Calculated properties

OH-terminated α-cristobalite SiO₂(101) with 4.9 single Si-OH groups per nm², band of the O-H stretch of hydrogen-bonded OH bonded to Si (one mode per cell) at the reacting site before the step Zr-O-H* + Hf(NMe2)4 → Zr-O-Hf(NMe2)3* + HNMe2 (earlier: ZrCl4 binds at O-H and loses Cl as HCl, then H2O replaces the grafted group's Cl with OH, releasing HCl (three times)), simulation cell of 1.6 nm² by GGA-PBEsol => mean internuclear distance r of the bonds taking part in the stretch 1.002 Å